DFT results

Cs6GaSb3 (P21/m) was studied in HSE06+D3, where its theoretical E_gap equals 1.42 eV.

Ga2Al2Sb3As (C2) was studied in r2SCANh, where its formation enthalpy equals -0.34 eV per atom.

Within r2SCAN+rVV10, MgHg3Te4 (P-43m) is found to have a shear modulus μ of 13 GPa and a Young's modulus (Y) of 36 GPa.

NbW3 (Fm-3m) was studied in phonons alone in r2SCAN, at 300 K, where its r2SCAN electron mean free path at room temperature equals 20.8 nm.

Within DFT (r2SCAN), Na4PdAu3 (Im-3m) is found to have a formation enthalpy of -0.18 eV per atom.

Within hybrid DFT (HSE06), Ru2Te3Se (P21) is found to have a formation enthalpy of -0.56 eV per atom.

Within Boltzmann equation in PET-MAD, on a structure that the potential relaxed and DFT didn't, LiAgCdSnSe4 (I-4) (temperature: 300) is found to have a direction-averaged lattice thermal conductivity at room temperature from the phonon BTE with a machine-learning interatomic potential of 1.44 W/mK, a phonon thermal conductivity in the direction of highest conductivity at room temperature from Boltzmann transport calculations with an ML potential of 1.49 W/mK, a lattice thermal conductivity along the least conductive direction at room temperature (BTE, machine-learned potential) of 1.41 W/mK, a ratio of κL along the most conductive direction to that along the least conductive at room temperature (Boltzmann transport, ML interatomic potential) of 1.06, a mean lattice contribution to the thermal conductivity at room temperature with all elements monoisotopic (Boltzmann equation, machine-learnt potential) of 1.45 W/mK and a mean ratio of phonon linewidth to phonon frequency at room temperature from the Boltzmann equation with MLIP force constants of 3.41 %.

Sm3Ni6Sb5 (P-6) was studied in DFT (r2SCAN) (remark: 4f moments left out), where its total magnetic moment per atom equals 0.00 μ_B/atom.